{"formula": "ordered Mg₀.₂₅Zn₀.₇₅Se", "sg": "#215", "case": "Ge atom occupying a Se lattice site, an ordered alloy", "xc": "HSE06", "remark": "this charge state isn't settled", "nearest-neighbour Ge–Zn distance, charge state -1 [angstrom]": 2.37, "germanium displacement from the lattice site in the -1 charge state [angstrom]": 0.15, "nearest-neighbour Ge–Zn distance, charge state -2 [angstrom]": 2.34, "germanium displacement from the lattice site in the -2 charge state [angstrom]": 0.10}